{"compound": "RbCdI3·H2O", "space_group": "Cc", "method": "r²SCAN+rVV10", "modulus of rigidity [GPa]": 4.7, "modulus of elasticity in tension [GPa]": 12.6, "negative ratio of transverse to axial strain": 0.34, "calculated density [g/cm³]": 4.21, "inverse volume compressibility [GPa]": 12.7, "A_U": 0.76, "experimental value": "density 3.9 g/cm³ (single crystal, measured density)"}
{"compound": "AgAu5", "space_group": "Cmmm", "method": "DFT-r2SCAN", "modulus of rigidity [GPa]": 22.0, "modulus of elasticity in tension [GPa]": 62.7, "negative ratio of transverse to axial strain": 0.43, "calculated density [g/cm³]": 17.3, "inverse volume compressibility [GPa]": 145, "A_U": 1.1}
{"compound": "CaY3Se4", "space_group": "Cmmm", "method": "DFT-r2SCAN", "modulus of rigidity [GPa]": 41.9, "modulus of elasticity in tension [GPa]": 106, "negative ratio of transverse to axial strain": 0.27, "calculated density [g/cm³]": 5.33, "inverse volume compressibility [GPa]": 75.5, "A_U": 1.8}
{"compound": "Ba2ZnSb", "space_group": "Amm2", "method": "r²SCAN+rVV10", "modulus of rigidity [GPa]": 16.5, "modulus of elasticity in tension [GPa]": 41.5, "negative ratio of transverse to axial strain": 0.26, "calculated density [g/cm³]": 5.20, "inverse volume compressibility [GPa]": 28.6, "A_U": 0.57}